DFT results

1. amorphous In-Ga oxide (In:Ga = 1:1), In atom (bonded to 6 O at 2.11 to 2.44 Å), defect-free, quenched sample 4: HSE06 on r²SCAN geometries (remark: such values missed their lab check, which had only other elements; a learned potential made the glass) ¹¹⁵In nuclear quadrupole coupling constant (C_Q) 222 MHz
2. In2O3 in the amorphous state, nearest metal to an H on metal at interstitial H (charge -1): HSE06 ΔSCF on r²SCAN geometries (remark: not checked against measurements; a learned potential made the glass; without the cell's charged background, about 0.2 eV higher per unit of positive charge; some sites include a lasting rearrangement of the glass; most sites probably have a lower form) In 3d XPS binding-energy shift from the element's average in the defect-free film (mean over 16 In-occupied sites) -0.20 eV, lowest In 3d binding energy shift among 16 In sites with respect to the In average in the defect-free film -0.54 eV, In 3d core-level shift (CLS) from the mean In 3d BE of the defect-free film, maximum across the 16 sites that are In 0.22 eV, In 3d core-level shift (CLS) from the mean In 3d binding energy of the defect-free film, averaged over the 4 sites with 4 O and 1 H nearest neighbours -0.01 eV, In 3d core-level shift (CLS) from the mean In 3d binding energy of the defect-free film, averaged over the 11 sites with 5 O and 1 H nearest neighbours -0.29 eV
3. LaNi2Sn2 (P4/nmm), r2SCAN structure: PBEsol + Boltzmann transport with a constant mean free path (remark: not checked against measurements) transverse orbital magnetoresistance Δρ/ρ at Bλ = 100 T nm (averaged over three axes) 2.5 %, transverse orbital magnetoresistance Δρ/ρ at Bλ = 1000 T nm (averaged over three axes) 57 %, longitudinal orbital magnetoresistance Δρ/ρ at Bℓ = 100 T nm, averaged over three axes 1.0 %, longitudinal orbital magnetoresistance Δρ/ρ at Bℓ = 1000 T nm, averaged over three axes 14 %
4. pre-reaction complex of the gas-phase ligand exchange AlF3 + SiH2Cl2 → AlClF2 + SiH2ClF, multiplicity: singlet: ωB97X-D3(BJ) scissile Al–F bond distance 1.67 Å, Al-F Mayer bond order (bond broken by the reaction) 0.97, scissile Si–Cl bond distance 2.13 Å, Si-Cl Mayer bond order (bond broken by the reaction) 0.90, r_Al–Cl (bond formed during the reaction) 2.38 Å, Al-Cl Mayer bond order (bond formed by the reaction) 0.48
5. c-Si, As_Si-C_Si complex, total magnetic moment 1 μB for q = 0 and 0 μB for q = -1: DD-r²SCAN + one-dimensional multiphonon theory with HSE06 coupling (remark: the pair isn't bound at some charges; such values missed their lab check badly, and real capture can be far faster) electron trapping cross-section at 300 K, direct multiphonon mechanism, trap charge 0 before capture 9.8e-15 cm²
6. the gas-phase dissociative ionization e⁻ + Ru(dmbd)(CO)3 → Ru(CO)3⁺ + dmbd + 2 e⁻, dmbd: 2,3-dimethylbutadiene: ωB97M-V//ωB97X-D3(BJ) (remark: not checked against measurements) thermodynamic threshold energy at 0 K 10.03 eV
7. Hf(NEt2)4 adsorbed on dried amorphous SiO2, with strained, exposed Si and 1.4 free OH per nm², coverage 0.34 per nm², reacted: HfC16H41N4 (with H from the surface, on O): r²SCAN+rVV10 (remark: this method missed its lab check; one small patch, and a learned potential made the glass; the surface is metastable, as it has a lower form; other products may be lower) reactive adsorption energy E_ads vs. gas-phase adsorbate (more negative = stronger binding) -2.50 eV
8. amorphous InGaZnO4 of low density (5.53 g/cm³), In atom (bonded to 6 O at 2.09 to 2.41 Å), defect-free, quenched sample 4: HSE06 on r²SCAN geometries (remark: such values missed their lab check, which had only other elements; a learned potential made the glass) ¹¹⁵In nuclear quadrupole coupling constant (C_Q) -153 MHz
9. 3C-SiC (F-43m) with Ga on 1.56% of the C sites (7.6×10²⁰ cm⁻³), periodic array of neutral dopants, at the undoped r2SCAN lattice, no spin-orbit coupling: r2SCAN meta-GGA (remark: not checked against measurements) doping-induced energy shift of the lowest VBM sublevel, majority spin -0.122 eV, spectral weight carried by the lowest level split from the top of the valence band, for majority spin 83 %, ΔE_VBM (doped − undoped, 2nd-lowest sublevel, maj. spin) 1.021 eV, spectral weight of the second-lowest VBM-derived level (majority spin) 14 %
10. flake-C13 adsorbed on Mo(110), flake-C13: three fused rings of six bare carbon atoms, around one that they share: rev-vdW-DF2 Bader charge on the adsorbate (net) -4.67 e, work-function difference between the surface with and without the adsorbate, one adsorbate per 1.75 nm² 0.02 eV, wavenumber of the stiffest harmonic adsorbate mode 1205 cm^-1
11. monoclinic HfO2(010) between W(110) electrodes with 5.6 more O per nm², O atom (bonded to 3 Hf at 2.06 to 2.15 Å; 4.6 Å into the monoclinic HfO2(010) from the electrode's outer plane) in a stack: LAK ΔSCF on r²SCAN geometries (remark: atoms' shifts narrowly missed their lab check; one small model of the interface; the oxide's binding energies are probably too high) XPS binding energy of O 1s with respect to the Fermi level, calibrated to a single experimental line 530.79 eV
12. clean ruthenium (0001) surface, tetrakis(dimethylamido)hafnium adsorbed on a full inhibitor layer of benzotriazole (bound by benzotriazole → C6H5N3*; 1.9 per nm²), A = 1.57 nm² per cell: transition-state theory on optB88-vdW//r²SCAN+rVV10 (remark: not checked against measurements; with estimated vibrations) Arrhenius desorption activation energy of the intact molecule at 250 °C 1.38 eV, log10 of the first-order rate constant for molecular desorption in s⁻¹ at 150 °C 7.1, log10 of the first-order rate constant for molecular desorption in s⁻¹ at 250 °C 10.3, log10 of the first-order rate constant for molecular desorption in s⁻¹ at 350 °C 12.4
13. Si substituting for Al at the Σ3 (112)[1-10] symmetric tilt grain boundary in L12 Al3Sc, 0.61 solute atoms per nm²: r2SCAN meta-GGA minimum Si-Sc distance 2.68 Å, minimum Si-Al distance 2.70 Å, Bader charge of the Si solute -2.04 e, GB expansion along the plane normal, referenced to the clean GB -0.01 Å
14. gas-phase dissociative electron attachment e⁻ + AsH2(SMe) → AsH2⁻ + SMe: B2GP-PLYP-D3(BJ)//ωB97X-D3(BJ) (remark: not checked against measurements) thermodynamic threshold energy at 0 K 1.28 eV
15. amorphous In-Ga-Zn-O (In:Ga:Zn = 4:2:3), H atom (neighbours Zn at 1.72 Å (which has 4 O), In at 2.38 Å (5 O); nearest O at 2.33 and 2.63 Å) with the most spin in its sphere at interstitial H (charge 0; as H on metal; nearest metals Zn at 1.7 Å, In at 2.4 Å, Zn at 3.0 Å, In at 3.2 Å and Zn at 3.2 Å): r2SCAN meta-GGA (remark: a learned potential made the glass; the structure isn't a minimum in HSE06; this form is never the stable one in HSE06) s-orbital spin population in the atom's PAW sphere 0.221 electrons
16. amorphous Ga-Zn mixed oxide with a molar Ga-to-Zn ratio of 5:1, H atom (neighbours Zn at 1.86 Å (which has 4 O), Ga at 1.94 Å (4 O), Ga at 2.19 Å (4 O); nearest O at 2.13 and 2.16 Å) with the most spin in its sphere at interstitial H (charge 0; as H on metal; nearest metals Zn at 1.9 Å, Ga at 1.9 Å, Ga at 2.2 Å, Ga at 2.9 Å and Zn at 2.9 Å): r2SCAN meta-GGA (remark: a learned potential made the glass; this form is never the stable one in HSE06) s-orbital spin population in the atom's PAW sphere 0.273 electrons
17. (100)-oriented β-ZrF4 surface, ligand transfer F* + AlH(CH3)2 → H* + AlF(CH3)2, which hands H to a top Zr atom (originally bonded to 6 F), surface area of 1.54 nm² per cell: ωB97M-V//r²SCAN+rVV10 (remark: r2SCAN+rVV10 missed its lab check on barriers; a higher saddle may lie on the way; a lower path may exist) intrinsic activation energy (relative to the adsorbed reactant) 0.50 eV, energy of the TS referenced to the separated reactants -1.25 eV, ETS − E_products(ads) 0.33 eV, effective barrier including desorption, defined as the largest rise from any state to a later state 2.21 eV
18. an isolated pair of neutral Ti and Sr atoms, lowest electronic state found, head-on collision, by centre-of-mass energy: scalar-relativistic PBE0 (remark: not checked against measurements) distance of closest approach at 1000 eV 0.566 Å, distance of closest approach at 3000 eV 0.389 Å
19. polar Pca2₁ phase of ZrO2 with 12.5 cat.% Nd and compensating vacancies on 3.12% of O sites, stress-free, Zr28Nd4O62 SQS supercell, one configuration: HSE06 hybrid DFT (remark: not checked against measurements; the polar phase is strongly distorted) one third of the trace of the optical dielectric tensor 4.57
20. wurtzite AlN with substitutional Zn (4.17% of cations) and substitutional O (4.17% of anions), stress-free, Al46Zn2N46O2 SQS supercell, one configuration: DFT-LDA ε11^S (static, ⊥ c) 8.14, εzz (static, z ∥ c) at constant strain 9.57
21. gas-phase reaction ZnMe(OEt) → ZnMe + OEt: a collision-limit estimate on r²SCAN-D4//PBE0-D3(BJ) (remark: not checked against measurements) log10 of the upper limit to the high-pressure-limit rate constant (s⁻¹) at 200 °C -19.9, log10 of the upper limit to the high-pressure-limit rate constant (s⁻¹) at 300 °C -13.2, log10 of the upper limit to the high-pressure-limit rate constant (s⁻¹) at 400 °C -8.5
22. Si vacancy near the interface of pseudomorphic Si0.5Ge0.5 on Si(001), 3.4 Å on the Si side of interface 1, site bonded to 4 Si atoms: HSE06 hybrid DFT (remark: one site in one model) net spin moment, q = +2 0.00 μ_B, d_min(Si–Si) across the vacancy, q = +2 3.81 Å
23. product complex of the gas-phase reaction HfCp2Cl2 + Si(OH)2(OSiH3)2 → Hf(OSi(OH)(OSiH3)2)CpCl2 + CpH, singlet; second reactant: a molecular model of a geminal silanol; surface modeled: silica: r²SCAN-D4//ωB97X-D3(BJ) (remark: not checked against measurements) relative enthalpy at 298 K (vs. separated reactants) -62.5 kJ/mol
24. BN (F-43m), Ni_i center, uncharged: r²SCAN + T-matrix and Boltzmann transport (remark: this method missed its lab check; rough, as a distortion around the defect is nearly unstable) lattice thermal conductivity at 300 K for a defect concentration of 1 × 10¹⁷ cm⁻³ 808 W/(m·K), κL at 300 K with 1 × 10¹⁸ defects/cm³ 761 W/(m·K), kL (300 K, defect conc. 1e19 cm⁻³) 542 W/(m·K), κL at 300 K with 1 × 10²⁰ defects/cm³ 184 W/(m·K)
25. non-crystalline Si3N4 with 4.3 surface NH2 and 4.3 surface NH per square nanometer, H2O adsorbed on a full inhibitor layer of acetic acid (bound by AcOH + NH2* → C2H3O2* + NH3; 4.3 per nm²), A = 1.16 nm² per cell: r²SCAN+rVV10 (remark: this method missed its lab check on layers' densities and losses; one patch of a glass that a learned potential made; the slab has a lower form) molecular adsorption energy, E(surface + molecule) − E(surface) − E(molecule) -0.64 eV
26. W adatom, S side, on free-standing monolayer Janus 2H-WSSe: r²SCAN+rVV10 (remark: the same atoms are lower as another defect; not checked against measurements) E^f[D^0] with bcc W as the W reservoir 6.15 eV
27. gas-phase dissociative electron attachment e⁻ + InMe(NEtMe) → InMe⁻ + NEtMe: PBE0-D3(BJ)//ωB97X-D3(BJ) (remark: not checked against measurements) thermodynamic threshold energy at 0 K 0.80 eV
28. wurtzite ZnO (P63mc), Nb on Zn's site, charge +3: GGA-PBEsol interatomic separation r(Nb-O) for the 4 O atoms closest to Nb 1.87 Å, longitudinal force constant ΦL(Nb–O) for the 4 O atoms nearest to Nb 21.6 eV/Å²
29. alpha-Al2O3, Ru_Al center, total magnetic moment 2 μB for q = +1 and 1 μB for q = 0: DD-r²SCAN (remark: such values missed their lab check) emission FWHM at 0 K for electron capture in charge state +1 0.75 eV, luminescence band width at 0 K for capture of a hole by the defect with charge 0 0.72 eV
30. amorphous In-Ga-Zn-O (In:Ga:Zn = 5:1:3), O atom (bonded to 1 In, 1 Ga and 1 Zn; 2.67 Å from the defect) at interstitial H (charge +1; as a hydroxyl; nearest metals Zn at 2.2 Å, Ga at 2.4 Å, In at 2.5 Å, In at 2.8 Å and In at 2.9 Å): LAK on r²SCAN geometries (remark: such values missed their lab check; a learned potential made the glass) ¹⁷O NMR quadrupolar coupling parameter C_Q 4.74 MHz
31. Sn_Hf in free-standing monolayer 1T-HfS2: dielectric-dependent range-separated hybrid r²SCAN equilibrium charge state at midgap 0.00 e, highest stable charge state 0.00 e, most negative thermodynamically stable charge -2 e
32. splitting of surface-bound HCl into adsorbed chlorine and hydrogen atoms on Al/Co-terminated CoAl(110): rev-vdW-DF2 (remark: not checked against measurements) ΔEr (each adsorbed species calculated separately) -2.02 eV